Q: What does r²SCAN give for vacancy-assisted diffusion of substitutional Nb on Rh sites in face-centered cubic Rh (path: the lowest for long-range travel) (remark: a rival form or path lies close; the same calculation in PBEsol missed its lab check)?
A: The minimum eigenvalue of ΔP_ij = P_ij(saddle) − ⟨P_ij(ground state)⟩, averaged over orientations, P being the elastic dipole tensor (positive for expansion) is -1.7 eV, the middle eigenvalue of ΔP = P_saddle − ⟨P_ground state⟩, with ⟨ ⟩ the average over orientations (positive for lattice expansion) is 3.7 eV and the ΔP_max, largest principal elastic dipole of the transition state after subtracting the orientation-averaged ground-state dipole (positive for dilatation of the crystal) is 13.9 eV.

Q: What does HSE06 give for interstitial Ti diffusion in alpha-GaN (path: the lowest for long-range travel within one plane, charge +2) (remark: a change of spin could lower the barrier; the supercell may bias an open shell's anisotropy; not checked against measurements)?
A: The minimum eigenvalue of ΔP_ij = P_ij(saddle) − ⟨P_ij(ground state)⟩, averaged over orientations, P being the elastic dipole tensor (positive for expansion) is 0.0 eV, the middle eigenvalue of ΔP = P_saddle − ⟨P_ground state⟩, with ⟨ ⟩ the average over orientations (positive for lattice expansion) is 8.4 eV and the ΔP_max, largest principal elastic dipole of the transition state after subtracting the orientation-averaged ground-state dipole (positive for dilatation of the crystal) is 16.9 eV.

Q: What does GGA-PBEsol give for Na migration by the interstitial mechanism in monoclinic HfO2 (P21/c) (path: the lowest for long-range travel within one plane, charge +1) (remark: a rival form or path lies close; not checked against measurements)?
A: The minimum eigenvalue of ΔP_ij = P_ij(saddle) − ⟨P_ij(ground state)⟩, averaged over orientations, P being the elastic dipole tensor (positive for expansion) is -4.4 eV, the middle eigenvalue of ΔP = P_saddle − ⟨P_ground state⟩, with ⟨ ⟩ the average over orientations (positive for lattice expansion) is 8.7 eV and the ΔP_max, largest principal elastic dipole of the transition state after subtracting the orientation-averaged ground-state dipole (positive for dilatation of the crystal) is 12.7 eV.

Task: estimate the r²SCAN result for Pd migration by the interstitial mechanism in HfZrO4 (Pc) (an ordered alloy, path: the lowest for long-range travel along one line, charge 0) (remark: a rival form or path lies close; not checked against measurements).
Answer: minimum eigenvalue of ΔP_ij = P_ij(saddle) − ⟨P_ij(ground state)⟩, averaged over orientations, P being the elastic dipole tensor (positive for expansion) -9.3 eV, middle eigenvalue of ΔP = P_saddle − ⟨P_ground state⟩, with ⟨ ⟩ the average over orientations (positive for lattice expansion) 7.2 eV and ΔP_max, largest principal elastic dipole of the transition state after subtracting the orientation-averaged ground-state dipole (positive for dilatation of the crystal) 18.4 eV